When the reaction HCOOH* → HCO* + OH* on Ru(0001) precovered with 1.9 (EtCp) per nm² (surface cell area 1.59 nm²) is calculated with r2SCAN+rVV10//rev-vdW-DF2 (remark: the same calculation in rev-vdW-DF2 missed its lab check on clean surfaces' barriers), the activation barrier from the adsorbed reactant is 0.22 eV.